Calculated properties

Calculations on AgPt<sub>5</sub>Y<sub>6</sub> (Immm, orthorhombic) with DFT-r2SCAN yield a volume of 21.5 Å³ per atom.

With DFT-r2SCAN, we obtain for Ru<sub>4</sub>ThY<sub>3</sub> (R-3m, rhombohedral) a formation energy of -0.40 eV per atom.

With DFT-r2SCAN, we obtain for Al<sub>2</sub>TiSi (I4/mmm, tetragonal) a calculated band gap of 0.00 eV.

Calculations on SnCo<sub>4</sub>Se<sub>8</sub> (F-43m, cubic) with DFT-HSE06 yield a calculated band gap of 0.46 eV.